Calculated properties

Compound, Symmetry, Case, Functional, Remark, Result, experimental value
CsCaBr3, P63/mmc, "(10-10) surface, 6.7 Å film", DFT-PBEsol, -, surface energy σ 0.07 J/m2, -
CuPt-ordered InGaP2, R3m, "(11-20) surface plane, 6.1 Å film", PW91, -, theoretical Eg 0.63 eV, "bulk Ga0.5In0.5P (CuPt-ordered, R3m): band gap = 1.85 eV (298 K, ordered alloy, smallest gap observed)"
BiSbTe3, P2/m, -, r²SCAN+D4, doubtful: it includes the strain energy of another functional's geometry, formation energy from the elements -0.20 eV/atom, -
TaNbO5, Pmc21, -, MACE-MPA-0 (machine-learned potential), -, formation energy from the elements -2.81 eV/atom, -
perovskite YCrO3, -, "(100) surface plane, 5.5 Å film", DFT-PBEsol, not the ground state, average nearest-neighbor distance 1.948 Å; film thickness measured between the outermost atomic centers 4.612 Å; shortest nearest-neighbor distance 1.867 Å, -
Ta3NbC4, C2/m, "(010) surface plane, 6.3 Å film", DFT-PBEsol, -, surface energy σ 3.60 J/m2, -
Cs2AgSbCl6 double perovskite, Fm-3m, -, DFT-PBEsol, -, formation energy from the elements -1.34 eV/atom, -
Al2O3, -, "(100)-oriented slab, about 12 Å thick", HSE06@PBE, -, theoretical Eg 6.18 eV, -
InGaAlSb3, Imm2, "(010) surface plane, 6.7 Å film", DFT-PBEsol, -, average nearest-neighbor distance 2.698 Å; film thickness measured between the outermost atomic centers 5.093 Å; shortest nearest-neighbor distance 2.654 Å, -
Hf2S3Se, -, "neutral missing hafnium atom (next to 5 S and 1 Se) in a sheet, 36-atom cell", DFT-PBEsol, -, electron affinity χ 5.04 eV, -
Hf3Ti3N4, R32, "neutral titanium self-interstitial, 40-atom cell, from the pure elements", PET-OMAD-S (machine-learned potential), -, E_form 4.97 eV, -
TiMoS2Se2, P3m1, "fluorine substitutional on sulfur (next to 3 Mo), 1 in 8", PET-MAD-S 1.6 (machine-learned potential), doubtful: it includes the strain energy of another functional's geometry, substitution energy E_sub -0.65 eV, -
zinc-blende BP, F-43m, "neutral P-on-B antisite, 32-atom cell, B-rich", LAK, doubtful: it includes the strain energy of another functional's geometry, E_form 5.73 eV, -
MoSSe, P-6m2, "Cl substituting for S, 1 in 8", PET-OMAD-S+D3(BJ) (machine-learned potential), -, substitution energy E_sub 0.81 eV, -
Sc4AlInN6, Pm, -, DFT-PBEsol, doubtful, electron effective mass m* 0.38 m_0, -
CaHfNi2C2, P-4m2, "neutral missing hafnium atom, 24-atom cell, from the pure elements", DFT (LDA), -, E_form 5.99 eV, -